First-principles data

r2SCAN+rVV10 run on freestanding HfO2 membrane with (011) faces and 12 cation layers, derived from the monoclinic P21/c polymorph, bare (remark: not checked against measurements) finished: mean bond length of O bound to 2 cations (at the surface) = 1.97 Å, mean Bader charge of O bound to 2 cations (at the surface) = -1.22 e, mean bond length of O bound to 3 cations (at the surface) = 2.11 Å, mean Bader charge of O bound to 3 cations (at the surface) = -1.32 e
r2SCAN+rVV10 run on unsupported 6-cation-layer Hf0.5Zr0.5O2 (101) slab cleaved from the tetragonal P42/nmc phase, indexed on a 3.6 × 3.6 × 5.2 Å cell, Hf and Zr in alternate planes, 1×2 cell, bare (remark: not checked against measurements) finished: mean bond length of O bound to 2 cations (at the face with the higher vacuum level) = 2.08 Å, mean Bader charge of O bound to 2 cations (at the face with the higher vacuum level) = -1.31 e, mean bond length of O bound to 3 cations (at the face with the higher vacuum level) = 2.20 Å, mean Bader charge of O bound to 3 cations (at the face with the higher vacuum level) = -1.35 e, mean bond length of O bound to 4 cations (at the face with the higher vacuum level) = 2.21 Å, mean Bader charge of O bound to 4 cations (at the face with the higher vacuum level) = -1.34 e
r2SCAN+rVV10 run on free-standing (100) slab of polar orthorhombic (Pca21) ZrO2 with 8 cation layers, polar axis c, bare (remark: not checked against measurements) finished: mean bond length of O bound to 2 cations (at the surface) = 2.02 Å, mean Bader charge of O bound to 2 cations (at the surface) = -1.27 e, mean bond length of O bound to 3 cations (at the surface) = 2.10 Å, mean Bader charge of O bound to 3 cations (at the surface) = -1.32 e, mean bond length of O bound to 4 cations (at the surface) = 2.24 Å, mean Bader charge of O bound to 4 cations (at the surface) = -1.35 e